DFT results

We ran r²SCAN on trigonal Y2Au6Zn (P-3m1, No. 164) and found that its density of electronic states at ε_F is 0.36 per eV per atom.

When tetragonal BaLaCuCoO5 (P4mm, No. 99) is calculated with r²SCAN+U, the ratio of bulk modulus to shear modulus is 2.09, the longitudinal speed of sound is 5.65 km s⁻¹, the transverse elastic wave velocity v_t is 3.06 km s⁻¹, the average speed of sound is 3.41 km s⁻¹, the Debye temperature is 428 K and the minimum phonon thermal conductivity is 1.2 W/m-K.

We ran r²SCAN on Ni2CuZn (I4/mmm) and found that its ω_p is 6.04 eV, its RMS Fermi velocity is 5.39 ×10⁵ m/s, its interconnect figure of merit ρλ is 7.77 ×10⁻¹⁶ Ω m², its lowest free-carrier plasma energy is 5.63 eV, its largest principal plasma frequency is 6.80 eV and its resistivity–mean free path product along the best axis is 6.57 ×10⁻¹⁶ Ω m².

When ScCo5 (F-43m) is calculated with r²SCAN, the C_abs/V of a small sphere in water (400–700 nm) is 13 μm²/μm³ and the C_abs/V of a small sphere in water (700–1350 nm) is 3.5 μm²/μm³.

We ran r²SCAN on Mn2NiP (I-4) and found that its density of electronic states at ε_F is 0.39 per eV per atom.

When UTiBr6 (C2/m) is calculated with r²SCAN+U+rVV10, the distance between the nearest titanium and bromine atoms is 2.66 Å and the distance between the nearest uranium and bromine atoms is 2.80 Å.

When CH2ClI (Pna21) is calculated with r²SCAN+rVV10, the hull distance is 185 meV/atom, the cohesive energy is 3.16 eV/atom, the density ρ is 3.03 g/cm3 and the spin-orbit-corrected formation energy per atom is -0.129 eV/atom.

We ran r²SCAN+rVV10 on monoclinic Nb4OTe9I4 (C2/c, No. 15) and found that its conduction-band density-of-states effective mass is 3.8 m0, its conduction band effective density of states N_c at room temperature is 1.9e+20 cm⁻³, its ΔE to next CB is 0.00 eV, its valence-band hole effective mass is 1.1 m0, its hole density-of-states effective mass is 2.0 m0 and its VB effective density of states at room temperature is 7.2e+19 cm⁻³.

We ran r²SCAN on Zr5InGa2 (I4/mcm) and found that its zz component of the In electric-field-gradient tensor in its principal axis system is 0.29 ×10²¹ V/m², its asymmetry parameter η of the In EFG tensor is 0.00, its magnitude of e²qQ/h at the In site is 5.41 MHz, its max. NQR freq. (In) is 0.901 MHz, its zz component of the Ga electric-field-gradient tensor in its principal axis system is -4.17 ×10²¹ V/m² and its asymmetry parameter η of the Ga EFG tensor is 0.88.

We ran r²SCAN on tetragonal YAgAs2 (P4/nmm, No. 129) and found that its ω_p is 5.04 eV, its RMS Fermi velocity is 10.5 ×10⁵ m/s, its interconnect figure of merit ρλ is 22.9 ×10⁻¹⁶ Ω m², its lowest free-carrier plasma energy is 1.11 eV, its largest principal plasma frequency is 6.12 eV and its resistivity–mean free path product along the best axis is 15.7 ×10⁻¹⁶ Ω m².

When hexagonal LaAuGe (P-6m2, No. 187) is calculated with r²SCAN, the magnitude of e²qQ/h at the Ge site is 26.6 MHz and the max. NQR freq. (Ge) is 4.43 MHz.

When hexagonal SrAgGa (P-6m2, No. 187) is calculated with r²SCAN, the average volume per atom is 25.8 Å³ per atom.

We ran r²SCAN+rVV10 on orthorhombic K2LiSrBr5 (Cmc2_1, No. 36) and found that its average volume per atom is 31.4 Å³ per atom.

We ran r²SCAN on tetragonal Y2Pd5In (I4mm, No. 107) and found that its per-atom electron population of the occupied In(5p) states is 2.3 and its band center ε_5p − E_F of occupied In states is -3.11 eV.

When hexagonal HfTiCSe (P-6m2, No. 187) is calculated with r²SCAN, the average volume per atom is 14.7 Å³ per atom.

We ran r²SCAN+U on Ag2CuHF6 (Pmn21) and found that its Bader volume averaged over Ag sites is 17.3 Å3, its Bader volume averaged over Cu sites is 10.9 Å3, its Bader volume averaged over H sites is 0.9 Å3 and its Bader volume averaged over F sites is 14.0 Å3.

When NaLaTi2O6 (R3) is calculated with HSE06, the calculated direct band gap is 3.92 eV and the calculated band-gap energy (incl. SOC) is 3.80 eV.

We ran r²SCAN+U on monoclinic Ca2AlTiO5 (Cc, No. 9) and found that its average QTAIM charge of Ca is 1.58 e, its average QTAIM charge of Al is 2.55 e, its average QTAIM charge of Ti is 2.02 e and its average QTAIM charge of O is -1.55 e.

We ran r²SCAN+rVV10 on Ta2TeS3 (Imm2) and found that its DOS at E_F with SOC is 0.59 per eV per atom.

When monoclinic Cs3TbBi2Te6 (C2/m, No. 12) is calculated with r²SCAN+rVV10 shifted to the HSE06 gap, the n(589 nm, E ⊥ ab) is 3.18, the real part of the refractive index for E ∥ b at 589 nm is 3.90 and the index of refraction along a at a wavelength of 589 nm is 3.90.

When tetragonal ordered W0.5Mo0.5Cr (P4/mmm, No. 123) is calculated with r²SCAN, the E_form is 0.16 eV/atom.

When cubic Sr3Ni4Ge4 (I-43m, No. 217) is calculated with r²SCAN, the E_form is -0.49 eV/atom.

When orthorhombic La4AsP2O (Cmcm, No. 63) is calculated with r²SCAN+rVV10, the Bader volume averaged over La sites is 23.2 Å3, the Bader volume averaged over As sites is 40.7 Å3, the Bader volume averaged over P sites is 32.2 Å3 and the Bader volume averaged over O sites is 14.3 Å3.

When NiPt4Cu4 (I4/mmm) is calculated with r²SCAN, the magnitude of the Ni spin magnetic moment with spin-orbit coupling is 0.54 μ_B.